Q: What does RPBE give for the N-terminated rock-salt TaN(111) / hcp Ru(0001) junction (layers listed bottom to top, 3:4 commensurate supercell, up to 0.2% strain, close-packed directions misaligned by 30° between successive crystals) (remark: the same calculation in r2SCAN missed its lab check; an idealized interface; a layer is distorted or partly rebuilt; counted to the lower form of the bare face)?
A: The work of adhesion (between the lower TaN and the upper Ru) is 2.06 J/m².

Task: estimate the DD-PBE0 on HSE06 geometries result for C substituting for O adjacent to Y substituting for Zr (CO–YZr) in monoclinic ZrO2 (charge 0, spin 1/2, on the O site with 3 Zr at a mean 2.09 Å, about C1 symmetry, nucleus: Zr with 7 O at 2.04 to 2.28 Å, 3.17 Å from the atom with the most spin) (remark: the isotropic part is numerically unsure by about 3 MHz; the isotropic part lacks core polarization).
Answer: isotropic ⁹¹Zr hyperfine coupling a -16.5 MHz

Q: What does r²SCAN give for F trapped at a vacancy in Pd (Fm-3m) (F next to 12 Pd, including the vacancy's formation, F taken from F2 gas) (remark: not checked against measurements; run without spin, though r2SCAN would give the crystal moments)?
A: The solution energy (without zero-point energy) is -0.14 eV and the solution energy (with zero-point energy) is -0.15 eV.

Q: What does PBEsol on r²SCAN geometries give for Nb in solid solution in hexagonal HfB2 (P6/mmm) (element-rich limits at μ_i = μ_i(pure element) or where a vacancy formation energy reaches zero, other compounds neglected) (remark: not checked against measurements; may not be converged with the cell's size; this route is in doubt)?
A: The equilibrium activation energy of diffusion as an interstitial, from its most stable site (Hf-rich) is 15.11 eV and the equilibrium activation energy of diffusion as an interstitial, from its most stable site (B-rich) is 18.35 eV.

Task: estimate the rev-vdW-DF2//r²SCAN+rVV10 result for GeH4 adsorbed on GaN(0001), with NH2 on three in four of the top Ga atoms and NH3 on the rest (coverage 0.95 per nm², intact) (remark: not checked against measurements; the slab has an unscreened polarization field).
Answer: adsorption energy (negative if bound) -0.18 eV

Task: estimate the PBEsol on r²SCAN geometries result for vacancy-assisted Ir migration in hexagonal Ti5Si3 (P63/mcm) (Ti-substitutional, in a pair with V_Ti, rich limits at Δμ_i = 0 or zero vacancy formation energy, whichever is reached first, without other compounds) (remark: the same calculation in r2SCAN missed its lab check; diffusion in real samples may be far faster).
Answer: activation energy of diffusion with equilibrium vacancies (Ti-rich) 5.68 eV and activation energy of diffusion with equilibrium vacancies (Si-rich) 4.34 eV

Task: estimate the ωB97M-V without VV10//ωB97X-D3(BJ) result for gaseous La(NH2)(OEt)2 (name: amidodiethoxolanthanum) (remark: not checked against measurements).
Answer: mean static electronic polarizability 17.4 Å³

Task: estimate the r²SCAN result for an O atom (bonded to 3 Ga; 3.66 Å from the defect) at interstitial H (charge -1; as H on metal; nearest metals Ga at 1.5 Å, Ga at 2.2 Å, Ga at 2.7 Å, Ga at 2.8 Å and Ga at 2.9 Å) in amorphous Ga2O3 (remark: such values missed their lab check; a learned potential made the glass; usually not the lowest form at this charge).
Answer: quadrupole coupling C_Q of ¹⁷O 5.96 MHz and field-gradient asymmetry η 0.13

Q: What does r²SCAN on HSE06 geometries give for Ti on Si's site next to interstitial N in 4H-SiC (P63mc) (4H polytype, charge 0, spin 1/2, on the quasi-cubic site of Si, about Cs symmetry, nucleus: C with 4 Si at 1.85 to 1.90 Å, 3.93 Å from the atom with the most spin, mean of 2 alike)?
A: The net spin on the atom (in its Voronoi cell) is 0.025 electrons.

Task: estimate the ωB97M-V//ωB97X-D3(BJ) result for gaseous IrCp(CO)(NCMe) (name: (acetonitrile)(carbonyl)(cyclopentadienyl)iridium).
Answer: Ir 5d share of the orbital emptied by vertical ionization 26 % and N 2p share of the orbital emptied by vertical ionization 14 %

Task: estimate the optB88-vdW//rev-vdW-DF2 result for the SiCl3CH2CHCH2–NiSi(010) adsorption system (nickel/silicon surface termination, Miller indices in the b < a < c setting) (remark: the same calculation in rev-vdW-DF2 missed its lab check on binding energies).
Answer: harmonic free energy of adsorption at 10 Pa (200 °C) -0.58 eV, harmonic free energy of adsorption at 10 Pa (300 °C) -0.27 eV and harmonic free energy of adsorption at 10 Pa (400 °C) 0.04 eV

Task: estimate the r²SCAN+rVV10//rev-vdW-DF2 result for HI(ads) → H(ads) + I(ads) on Al/Rh-terminated RhAl(110) with a preadsorbed P coverage of 7.9 nm⁻² (slab area 1.01 × 10⁻¹⁴ cm² per cell) (remark: the same calculation in rev-vdW-DF2 missed its lab check on clean surfaces' barriers; the surface itself rearranges; the layer rearranges into a lower form than its reference; the layer has a lower arrangement that the search missed; the search may have missed a lower arrangement of the layer; the products may have a lower form, or attract; no saddle, as the path falls straight to the products; a reactant or product has no intact minimum).
Answer: energy of the proposed path's top above the separately adsorbed products 0.42 eV

Q: What does r²SCAN give for an O atom (bonded to 2 In and 2 Zn; 2.91 Å from the defect) at an O vacancy holding one H (charge -1; as H on metal; the missing O was bonded to 3 In and 1 Zn; nearest metals Zn at 1.8 Å, In at 1.9 Å, Zn at 2.0 Å, In at 2.8 Å and In at 3.7 Å) in amorphous In-Zn-O with In:Zn = 1:3 (remark: such values missed their lab check; a learned potential made the glass; it may ionize in a larger cell; metals trap two of the electrons, and in HSE06 such forms are almost never as stable as charge +1; includes a lasting rearrangement of the glass; the sign means little, as η is near 1)?
A: The quadrupole coupling C_Q of ¹⁷O is 2.47 MHz and the field-gradient asymmetry η is 0.90.

Task: estimate the r²SCAN result for H interstitial near the a-SiO2/β-Ga2O3(-201) interface (0.1 Å into the β-Ga2O3 from interface 2, bonded to 1 O at charge +1, bonded to 1 Ga at charge -1) (remark: one site in one model; one charge is only metastable; its depth differs with its charge; the same calculation in HSE06 missed its lab check).
Answer: transition level above valence band of β-Ga2O3 (+1/-1) 3.16 eV

Task: estimate the r²SCAN result for interstitial O at the coincidence interface of Si-terminated NiSi2(111) with O-terminated α-quartz SiO2(0001) (1 solute per 0.88 nm², 7:4 surface unit cell match, twist angle 19.1°, SiO2 strain 2.4% and 2.4%) (remark: not checked against measurements; an idealized interface, with no sites tried inside the SiO2; the partner has distorted; may depend strongly on the coverage; the conductor would break within itself first; the bare oxygen-rich face may have a lower form).
Answer: free-surface segregation energy from an interstitial site in bulk NiSi2 (negative if bound) (solute on the NiSi2 fracture surface) -2.69 eV

Q: What does r²SCAN give for an In atom (bonded to 5 O and 1 H; to 6 O without the defect; 2.23 Å from the defect) at interstitial H (charge -1; as H on metal; nearest metals In at 1.8 Å, In at 2.2 Å, Ga at 3.0 Å, Zn at 3.6 Å and In at 3.7 Å) in amorphous In-Ga-Zn oxide (In:Ga:Zn = 3:2:1) (remark: not checked against measurements; a learned potential made the glass; usually not the lowest form at this charge; includes a lasting rearrangement of the glass; without the cell's charged background, about 0.2 eV higher per unit of positive charge; with the core hole its sign may differ)?
A: The initial-state In 1s binding-energy shift (relative to its element's mean in the defect-free film) is 0.07 eV and the initial-state In 1s binding-energy shift (relative to the same atom without the defect) is 0.23 eV.

Q: What does r²SCAN ΔSCF on r²SCAN+rVV10 geometries give for a surface Ti atom (bonded to 5 O and H, and to C of the adsorbate; 0.7 Å below the adsorbate-free surface's top heavy atom) beside intact adsorbed AlEt3 on clean anatase-TiO2(101) slab (θ = 0.86 nm⁻²) (remark: its lab check passed, but had no case like this; at best metastable, as a reacted form is lower; less sure for a transition metal in a compound)?
A: The initial-state part of the Ti 2p3/2 shift (relative to the substrate's own line) is -0.03 eV.

Task: estimate the DD-r²SCAN result for Tc substituting for In (TcIn) in cubic In2O3 (In sublattice position coordinated by 6 O atoms, mean separation 2.19 Å, total spin magnetization 2 μB (charge state +2), 3 μB (charge state +1), metastable state of the +1 defect).
Answer: transition level above valence band (+2/+1) 1.88 eV and transition level below conduction band (+2/+1) 1.63 eV

Q: What does HSE give for interstitial O near the interfaces of Hf0.5Zr0.5O2 on an interfacial SiO2 layer on Si(001) (0.6 Å deep in the Si from interface 1, upper Si(001) surface facing SiO2, bonds to 2 Si at charge 0 vs. 2 Si at charge -2) (remark: one site in one model; a metastable level; its rebonding leaves an atom further out short of a bond; not converged with the cell's size; its depth differs with its charge; this method missed its lab check)?
A: The mass-weighted displacement ΔQ between the charge states (-1/-2) is 2.6 amu^½ Å.

Task: estimate the HISS result for a Ge dangling bond (backed by three Ge) near the interface of HfO2 on Ge(001) (0.7 Å into the Ge from interface 2, the lower (001) face of Ge against HfO2, total charge 0, reaction: Ge-H + H2O → Ge-OH + H2) (remark: one path at one site in one model; may include a change elsewhere in the stack; not checked against measurements).
Answer: energy of the initial state relative to the neutral passivated site alone and H2O in the gas -0.32 eV, energy of the transition state relative to the neutral passivated site alone and H2O in the gas 1.41 eV and energy of the final state relative to the neutral passivated site alone and H2O in the gas -0.33 eV

Q: What does LAK on r²SCAN geometries give for a Ga atom (bonded to 4 O at 1.84 to 1.89 Å) (the lower in coupling of 2 such) in amorphous In-Ga-O with In:Ga = 1:2 (no defects, quench #4) (remark: such values missed their lab check; a learned potential made the glass)?
A: The quadrupole coupling C_Q of ⁷¹Ga is -8.1 MHz.

Task: estimate the rev-vdW-DF2//r²SCAN+rVV10 result for the removal of one surface atom as SiCl2(g) on clean adatom/rest-atom reconstructed Si(111)-(2×2) after uptake of 3.9 HCl/nm² (periodic surface cell, 1.53 nm² in area) (remark: not checked against measurements; a rebuilt layer, which a real surface needn't reach; an upper bound).
Answer: removal energy (at the easiest site found, with any ligands taken from the surface) 4.55 eV

Q: What does HISS give for Ti on B's site in cubic BAs (F-43m) (net spin 0 μB at charge +1 and 1 μB at charge 0, in a metastable form at charge +1) (remark: such values missed their lab check)?
A: The relaxation energy (charge +1, from the geometry of charge 0) is 0.04 eV, the Huang Rhys factor (charge +1, from the geometry of charge 0) is 1.3, the effective phonon energy (charge +1, along the +1/0 configuration coordinate) is 32 meV, the relaxation energy (charge 0, from the geometry of charge +1) is 0.04 eV, the Huang Rhys factor (charge 0, from the geometry of charge +1) is 1.3 and the effective phonon energy (charge 0, along the +1/0 configuration coordinate) is 32 meV.

Q: What does r²SCAN+rVV10 give for N-covered Nb(110) at a coverage of 1.1 N atoms/nm², starting from the clean surface (periodic surface cell, 0.92 nm² in area)?
A: The mean Bader charge (added N bonded to 5 Nb) is -1.65 e and the mean N-Nb bond length (added N bonded to 5 Nb) is 2.177 Å.

Task: estimate the ωB97M-V//r²SCAN+rVV10 result for the ligand transfer F* + AlCl(CH3)2 → CH3* + AlFCl(CH3), which hands CH3 to a top Al atom (originally bonded to 5 F) on (11-20) facet of α-AlF3 (periodic surface cell, 1.39 nm² in area) (remark: r2SCAN+rVV10 missed its lab check on barriers; a higher saddle may lie on the way; a lower path may exist; a more strongly bound state lies off this path).
Answer: overall barrier (largest rise from any state to a later one, desorption included) 2.37 eV

Task: estimate the GGA-PBEsol result for the band of the torsion of OH bonded to Si (mixed with the C-O stretch of O bonded to Al and C; Al-O stretch of O bonded to Al and C; the higher in wavenumber of 2 such; one mode per cell) at the reacting site after the step O-SiMe3* + AlMe2(OiPr) → O-AlMe(OiPr)* + SiMe4 (earlier: SiMe3(NMe2) binds at O-H and loses NMe2 as HNMe2) on α-cristobalite SiO2(101) surface with 4.9 single silanol groups per nm² (computational cell 1.6 nm² in area) (remark: not checked against measurements; the product may have lower forms).
Answer: infrared intensity (per cell, field normal to the surface) 63 km/mol

Q: What does PBEsol + SOC + Landauer transport give for the [1-100](22-43) symmetric tilt GB (tilt axis, then GB plane) in hcp Hf (remark: the same calculation in r2SCAN missed its lab check)?
A: The specific resistance is 2.34 fΩ m², the mean electron reflection probability is 55.0 % and the Landauer conductance per area is 0.2346 ×10¹⁵ S/m².

Task: estimate the HISS result for a native O interstitial (O_i) in cubic MgO (Fm-3m) (total spin moment of 1 μB in the -1 charge state and 0 μB in the -2 charge state) (remark: one charge is never the lowest (negative U)).
Answer: mass-weighted displacement ΔQ between the charge states (-1/-2) 4.98 amu^½ Å and largest displacement of an atom between the charge states (-1/-2) 0.88 Å

Q: What does RPBE//r²SCAN+rVV10 give for the reaction AlMe2* → AlMe* + Me* (further dissociation; following AlMe3 → AlMe2* + Me*; the grafted Al is bonded to three O of the surface) on bare (0001) surface of α-Al2O3 (slab model with a 1.37 nm² lateral cell) (remark: not checked against measurements)?
A: The activation barrier is -0.05 eV and the overall barrier (largest rise from any state to a later one) is 0.00 eV.

Task: estimate the HSE result for nitrogen vacancy near the Al2SiO5/GaN(0001) interface (depth 1.5 Å in GaN, interface 1 = Ga-polar (0001) GaN meeting Al2SiO5, 4 Ga nearest neighbours) (remark: one site in one model; the defect moves or rebonds away from this site; this method missed its lab check).
Answer: isotropic Ga-69 hyperfine coupling of the atom with the most spin (charge state +2) 4492.7 MHz

Task: estimate the optB88-vdW//rev-vdW-DF2 result for the reaction Ti(CH3)2Cp2* + H* → Ti(CH3)2(Cp)* + CpH* on Si-terminated TiSi(210) (axes b < c < a) (remark: the same calculation in rev-vdW-DF2 missed its lab check; the path may rise further; only an estimate, as no saddle converged).
Answer: activation barrier from the separately adsorbed reactants 1.35 eV

Q: What does HSE give for Sr substituting for Hf adjacent to a Li interstitial defect (Sr_Hf–Li_i) in monoclinic HfO2 (net magnetization 1 μB (q = 0), 0 μB (q = -1), metastable geometry for q = -1) (remark: one charge is never the lowest (negative U); such energies were too low in their lab check)?
A: The vertical emission energy if radiative (electron capture at charge 0) is 3.08 eV.